Computed values

formula, case, theory, remark, result
polar o-phase (Pca21) ZrO2 (011) film with 8 layers of metal ions and vacuum on both sides, "P ∥ c, 5 H2O(ads) per face, 38 Å² cell", r²SCAN+rVV10, not checked against measurements, "effective coordination number in cation layer 1, counted from the positively polarized surface 6.5; effective coordination number in cation layer 2, counted from the positively polarized surface 6.8; effective coordination number in cation layer 3, counted from the positively polarized surface 6.5; effective coordination number in cation layer 4, counted from the positively polarized surface 6.5; effective coordination number in cation layer 5, counted from the positively polarized surface 6.4; effective coordination number in cation layer 6, counted from the positively polarized surface 6.5"
free-standing (112) slab of tetragonal (P42/nmc) Hf0.5Zr0.5O2 with 8 cation layers, "indexing basis (a, b, c) = (3.6, 3.6, 5.2) Å, interleaved Hf and Zr planes, 2×1 surface mesh, both faces bare", r²SCAN+rVV10, not checked against measurements; it may have no barrier to the lower form; only metastable, "effective coordination number (ECN) in cation layer 1 from the surface, top and bottom averaged 5.3; effective coordination number (ECN) in cation layer 2 from the surface, top and bottom averaged 6.1; effective coordination number (ECN) in cation layer 3 from the surface, top and bottom averaged 7.05; effective coordination number (ECN) in cation layer 4 from the surface, top and bottom averaged 6.6"
free-standing (112) slab of tetragonal (P42/nmc) HfO2 with 8 cation layers, "planes indexed in a 3.6 Å × 3.6 Å × 5.2 Å cell, no surface passivation, after in-plane cell relaxation, using pre-relaxation areas", r²SCAN+rVV10, "not checked against measurements; the film left that phase as it relaxed, and what it became depends on the search", "effective coordination number (ECN) in cation layer 1 from the surface, top and bottom averaged 5.8; effective coordination number (ECN) in cation layer 2 from the surface, top and bottom averaged 6.7; effective coordination number (ECN) in cation layer 3 from the surface, top and bottom averaged 6.7; effective coordination number (ECN) in cation layer 4 from the surface, top and bottom averaged 6.7"